First-principles data

Crystal  Space group  System  Method  Seebeck coefficient α with DOS-proportional scattering at an n-type doping level of 10²¹ cm⁻³ and 600 K [μV K⁻¹]  Thermoelectric power for 10²¹ holes/cm³ at 600 K assuming a relaxation time inversely proportional to the density of states [μV K⁻¹]
dipotassium diselenide  Immm, orthorhombic  temperature: 600, doping: 21  scattering in proportion to the density of states in r²SCAN with spin-orbit coupling  -95  38
As1 Cu1 K2  Cmcm, orthorhombic  -  scattering in proportion to the density of states in r²SCAN with spin-orbit coupling  8  124
Cu1 K2 P1  Cmcm, orthorhombic  temperature: 600, doping: 21  scattering in proportion to the density of states in r²SCAN with spin-orbit coupling  8  148
sodium tetrathiovanadate  I-43m, cubic  temperature: 600, doping: 21  scattering in proportion to the density of states in r²SCAN with spin-orbit coupling  -56  67
H6 Mg1 Th1  R-3m, rhombohedral  temperature: 600, doping: 21  scattering in proportion to the density of states in r²SCAN with spin-orbit coupling  -77  166
rhombohedral antimony tritelluride  -  temperature: 600, doping: 21  scattering in proportion to the density of states in r²SCAN with spin-orbit coupling  -2  -6
CaCl2-type platinum(IV) oxide  -  temperature: 600, doping: 21  scattering in proportion to the density of states in r²SCAN  -238  159
Ca1 H4 Rb2  I4/mmm, tetragonal  temperature: 600, bands: hse06, doping: 21  Boltzmann transport with scattering in proportion to the density of states (r²SCAN's bands fitted to HSE06's, with spin-orbit coupling)  -60  152
H4 Mg1 Na2  Fd-3m, cubic  temperature: 600, bands: hse06, doping: 21  Boltzmann transport with scattering in proportion to the density of states (r²SCAN's bands fitted to HSE06's, with spin-orbit coupling)  -20  182
Hf1 Ni1 S2  P63mc, hexagonal  temperature: 600, doping: 21  scattering in proportion to the density of states in r²SCAN with spin-orbit coupling  -110  -20
Tl3VSe4  I-43m  temperature: 600, doping: 21  scattering in proportion to the density of states in r²SCAN with spin-orbit coupling  -186  168
Ba2AlNbO6  Fm-3m  temperature: 600, doping: 21  scattering in proportion to the density of states in r²SCAN with spin-orbit coupling  -168  203
Cs2 Ni3 S4  Fmmm, orthorhombic  temperature: 600, bands: hse06, doping: 21  Boltzmann transport with scattering in proportion to the density of states (r²SCAN's bands fitted to HSE06's, with spin-orbit coupling)  -105  105
Cl1 S1 Sc1  Pmmn, orthorhombic  temperature: 600, doping: 21  scattering in proportion to the density of states in r²SCAN with spin-orbit coupling  -142  11
Cl6 Pd1 Tl2  Fm-3m, cubic  temperature: 600, doping: 21  scattering in proportion to the density of states in r²SCAN with spin-orbit coupling  -26  256
PbPtF6  R-3m  temperature: 600, doping: 21  scattering in proportion to the density of states in r²SCAN with spin-orbit coupling  -15  173